First-principles data

With r²SCAN, we obtain for SrCaAuN (Cmcm) a formation energy E_f of the most favorable swap defect between two different elements of 0.43 eV. With r²SCAN, we obtain for a (110) slab of tetragonal RbCuO (I4/mmm, tetragonal) a semi-local DFT electron affinity (EA) of 0.96 eV and an ionization energy (IE) calculated with a semilocal XC functional of 2.45 eV. With r²SCAN, we obtain for tetragonal FePd4 (I4/m, tetragonal) a magnetic moment of 0.92 μB/atom. Calculations on the (100) surface of rock-salt MgS (Fm-3m) with r²SCAN yield an E_surf of 0.49 J/m². Calculations on a (321) slab of tetragonal Ta4VSi3 (I4/mcm, tetragonal) with r²SCAN yield a work function Φ of 4.43 eV. Calculations on a neutral Hg vacancy in Mg2HgTe3 (P3m1) (Hg-rich) with r²SCAN+rVV10 yield a defect formation enthalpy ΔH_f of 1.80 eV. With HSE, we obtain for Ag2CdGeTe3Se (P1) a computed smallest direct band-gap energy E_g,dir of 0.87 eV and a computed fundamental gap including spin–orbit effects of 0.68 eV. With r²SCAN, we obtain for monoclinic Dy3Y2Se7 (C2/m, monoclinic) an elongation of the equilibrium crystal shape of 1.02, a flatness of the equilibrium crystal shape of 1.119, a Wulff area fraction of the main facet family of 55 %, an area-averaged γ of the equilibrium crystal shape (ECS) of 0.57 J/m², an E_form (5 nm NP) of -2.040 eV per atom and an equilibrium morphology sphericity of 0.85. With r²SCAN, we obtain for V_N^0 in monoclinic LiBeN (P21/c, monoclinic) a change in total cell magnetization due to one vacancy of 1 μB. Calculations on orthorhombic CNSF5 (Pnma, orthorhombic) with a fit to the RPA's screening (on r²SCAN's bands) yield a range-separation parameter μ of 1.43 Å⁻¹. With RPBE, we obtain for a (100) slab of cobaltite (cobalt sulfarsenide) (remark: on (100), C next to Co, O to As) a RPBE dissociative adsorption energy of CO2 (adjacent fragments) of 0.87 eV. With r²SCAN, we obtain for tetragonal PrPt3P (P4/nmm, tetragonal) a cell volume per atom of 18.3 Å3/atom.